DFT results

Q: What does CCSD(T)//ωB97X-D3(BJ) give for the gas-phase ion-pair formation e⁻ + AsCl2(SMe) → AsCl2⁺ + SMe⁻ + e⁻ (remark: not checked against measurements)?
A: The thermochemical onset at 0 K is 9.30 eV.

Q: What does DFT-HSE06 give for Hf_Nb in ferroelectric LiNbO3?
A: The q_max (stable charge states) is 3 e and the lowest stable defect charge state is -1 e.

Q: What does DFT-PBEsol give for a Mo vacancy in a stack of amorphous Al2O3 between Mo(110) electrodes (outermost electrode layer at interface 1, site coordinated by 3 Al + 10 Mo, 8.9×10¹³ cm⁻²) (remark: one site in one model; the defect moves or rebonds away from this site; includes a wider rearrangement of the stack; only its sign was checked against measurements)?
A: The electron barrier shift (positive for an increase in effective work function) is 0.44 eV.

Q: What does PBE0-D3(BJ)/SMD//B3LYP-D4 give for the aqueous oxidation of the Si-H bond of Si(NH2)3-H (a cluster model of hydrogen-rich nitride or polysilazane) by HO2⁻ (multistep oxidation in 1 M etchant with 3 extra explicit solvent waters) (remark: this method missed its lab check)?
A: The Gibbs free energy of the reactant complex relative to the separated reactants at 25 °C is 9.9 kJ/mol, the activation free energy from the separated reactants to the first transition state (Si–O bond formation) at 25 °C is 39.0 kJ/mol, the Gibbs free energy change for forming the intermediate adduct from the separated reactants at 25 °C is 15.9 kJ/mol, the TS2 free energy relative to the sum of the isolated reactants (H-O forms as Si-H and O-O break with H transfer, T = 25 °C) is 49.1 kJ/mol and the ΔGPC relative to isolated reactants (T = 25 °C) is -436.2 kJ/mol.

Task: estimate the HSE06 on r2SCAN geometries result for a Ga atom (bonded to 4 O; 3.01 Å from the defect) at interstitial H (charge -1; as H on metal; nearest metals In at 1.8 Å, In at 2.8 Å, Ga at 3.0 Å, Zn at 3.2 Å and In at 3.3 Å) in amorphous InGaZnO4 with a low mass density of 5.24 g cm⁻³ (remark: such values missed their lab check; a learned potential made the glass; usually not the lowest form at this charge; includes a lasting rearrangement of the glass).
Answer: ⁷¹Ga NMR quadrupolar coupling parameter C_Q -21.9 MHz

Q: What does DFT-r2SCAN give for As on O's site in monoclinic ZrO2 (space group P21/c) (on the 4e site with 3 Zr + 1 O neighbours at a mean 2.21 Å)?
A: The r_min(As–O), charge state q = +5 is 1.80 Å, the As dopant offset from the lattice site at q = +5 is 1.79 Å, the r_min(As–O), charge state q = +3 is 1.83 Å, the As dopant offset from the lattice site at q = +3 is 1.33 Å, the r_min(As–O), charge state q = +1 is 1.99 Å and the As dopant offset from the lattice site at q = +1 is 1.37 Å.

Task: estimate the CCSD(T)//ωB97X-D3(BJ) result for the gas-phase dissociation Al(nPr)Cl2 → AlCl2 + nPr (remark: not checked against measurements).
Answer: bond dissociation energy (BDE) at 0 K 3.40 eV

Q: What does rev-vdW-DF2 give for the H-transfer step from adsorbed MoO(OH)Br2 to the Mo(321) surface, MoO(OH)Br2* → MoO2Br2* + H* (remark: this method missed its lab check)?
A: The intrinsic activation energy of the surface step, from the adsorbed reactant is 0.55 eV.